MnFe4Si3 [Amm2, No. 38] by r²SCAN -> mass per unit volume 6.46 g/cc, E_hull (compound itself excluded from the hull) 11 meV/atom, cohesive energy 4.76 eV atom⁻¹, density of states at the Fermi level 0.45 per eV per atom
Al35As36P [P-3m1, No. 164] by r²SCAN -> mass per unit volume 4.69 g/cc, E_hull (compound itself excluded from the hull) 328 meV/atom, cohesive energy 3.51 eV atom⁻¹, density of states at the Fermi level 0.12 per eV per atom
Cu3GeTe4 [I-42m, No. 121] by r2SCAN+rVV10 -> mass per unit volume 6.23 g/cc, E_hull (compound itself excluded from the hull) -9 meV/atom, cohesive energy 3.43 eV atom⁻¹, density of states at the Fermi level 0.41 per eV per atom
Zr3SnO8 [P2, No. 3] by r²SCAN -> mass per unit volume 5.85 g/cc, E_hull (compound itself excluded from the hull) 46 meV/atom, cohesive energy 6.82 eV atom⁻¹
ordered Ga0.875Al0.125N [P3m1, No. 156] by r2SCAN+rVV10 -> mass per unit volume 5.82 g/cc, E_hull (compound itself excluded from the hull) 2 meV/atom, cohesive energy 4.79 eV atom⁻¹
HfNi3Ge2 [C2/m, No. 12], without spin polarization by r²SCAN -> mass per unit volume 10.11 g/cc, cohesive energy 5.17 eV atom⁻¹, density of states at the Fermi level 0.515 per eV per atom
CuAl8W7O32 [C2] by r2SCAN+U -> mass per unit volume 7.20 g/cc, E_hull (compound itself excluded from the hull) 53 meV/atom
CsGeVS5 [P-1] by r²SCAN -> mass per unit volume 3.18 g/cc, E_hull (compound itself excluded from the hull) 63 meV/atom, cohesive energy 3.85 eV atom⁻¹
CuGeAsS [Pca2_1, No. 29] by r²SCAN -> mass per unit volume 5.03 g/cc, E_hull (compound itself excluded from the hull) 21 meV/atom, cohesive energy 3.64 eV atom⁻¹
Ag16Hg8Ge7ReO32 [P1, No. 1] by r²SCAN -> mass per unit volume 7.68 g/cc, E_hull (compound itself excluded from the hull) 81 meV/atom, cohesive energy 3.54 eV atom⁻¹, density of states at the Fermi level 0.11 per eV per atom
CsHf2(AsO4)3 [R-3c, No. 167] by r2SCAN+rVV10 -> mass per unit volume 5.21 g/cc, E_hull (compound itself excluded from the hull) -38 meV/atom, cohesive energy 5.54 eV atom⁻¹
CsCl-type YZn by r²SCAN -> mass per unit volume 5.65 g/cc, E_hull (compound itself excluded from the hull) -22 meV/atom, cohesive energy 3.18 eV atom⁻¹, density of states at the Fermi level 0.95 per eV per atom